First-principles data

CsI [Fm-3m], (110) surface, 5.4 Å film / HSE06@PBE / ionization potential: 6.05 eV [experiment: CsI (Pm-3m): ionisation energy = 6.45 eV (photoelectric threshold)]
Sn₄S₅Se₃ [Pm], 2D sheet, number of layers: 1 / PBE+D3(BJ) (remark: doubtful) / ionization potential: 6.10 eV
In₃P₂As(100) slab [I-4m2], 8.4 Å thick / HSE06@PBE / ionization potential: 5.44 eV
AlN [F-43m], (110) surface, 7.8 Å film / GGA-PBE / ionization potential: 5.47 eV [experiment: AlN (P63mc): ionisation energy = 9.5 eV (air-exposed epitaxial film, unchanged after sputter and anneal, synchrotron ARUPS)]